Calculated properties

hybrid DFT (HSE06) run on TaNbO4 [I41/a] finished: electronic part of the relative permittivity (εel) = 7.05, lowest optical phonon frequency at Γ = 65 1/cm, highest zone-centre vibrational frequency including the LO shift = 827 1/cm
DFT (r2SCAN) run on TaCr2 [P63/mmc] finished: modulus of rigidity = 90 GPa, Young's modulus = 241 GPa